SiMe3(OEt) adsorbed on dried amorphous SiO2, with strained, exposed Si and 1.4 free OH per nm², coverage 0.69 × 10¹⁴ cm⁻², molecular state | rev-vdW-DF2//r²SCAN+rVV10 (remark: the same calculation in r2SCAN+rVV10 missed its lab check; one small patch, and a learned potential made the glass; the surface is metastable, as it has a lower form) | adsorption energy (negative if bound): -1.46 eV
Al(NMe2)3 adsorbed on bare Ir(111), coverage 0.98 × 10¹⁴ cm⁻², molecular state | rev-vdW-DF2 (remark: the same calculation in r2SCAN+rVV10 missed its lab check; counts from the monomer, though the vapour can be largely dimers) | adsorption energy (negative if bound): -3.38 eV